At the r²SCAN+rVV10 level, tetragonal CsHg₂Cl₂ (space group P4/mmm) shows an E_f of -1.04 eV/atom.

According to r2SCAN meta-GGA, hexagonal Hf₃Nb₂Si₃ (space group P6₃/mcm) has an E_f of -0.82 eV/atom.

According to r2SCAN meta-GGA, Co2NiBe3 (space group P-3m1) has an E_f of -0.30 eV/atom.

At the r2SCAN meta-GGA level, rhombohedral Li₈Ti₁₂B₃₂I (space group R3̄m) shows an E_f of -0.88 eV/atom.

According to r2SCAN meta-GGA, Mg9NiAg6 (space group Pm-3m) has an E_f of -0.16 eV/atom.

According to r2SCAN meta-GGA, tetragonal Sc₂RuTe₂ (space group I4̄2d) has an E_f of -0.99 eV/atom.

According to r2SCAN meta-GGA, monoclinic Be₃Al₂C₃ (space group Cm) has an E_f of -0.15 eV/atom.

At the r2SCAN meta-GGA level, LiAg3F2 (space group P-3m1) shows an E_f of -1.47 eV/atom.

At the r2SCAN meta-GGA level, spinel V₃O₄ shows an E_f of -2.55 eV/atom.

At the r2SCAN meta-GGA level, hexagonal Sc₂WC₂Br (space group P6̄m2) shows an E_f of -0.74 eV/atom.

According to r2SCAN meta-GGA, hexagonal Sc₂Re₃Os (space group P6₃/mmc) has an E_f of -0.40 eV/atom.

At the r2SCAN meta-GGA level, monoclinic La₃Ga₅NbO₁₄ (space group C2) shows an E_f of -2.74 eV/atom.

According to r2SCAN meta-GGA, triclinic W₁₈O₅₃ (space group P1̄) has an E_f of -2.29 eV/atom.

According to HSE06 hybrid DFT, rhombohedral Zn₂Ti₃O₈ (space group R3̄m) has an E_f of -2.64 eV/atom.

At the r²SCAN+rVV10 level, orthorhombic K₃(N₃)S (space group Pnma) shows an E_f of -0.58 eV/atom.

According to r2SCAN meta-GGA, trigonal Cs₄LaH₂S₂ (space group P3̄m1) has an E_f of -1.05 eV/atom.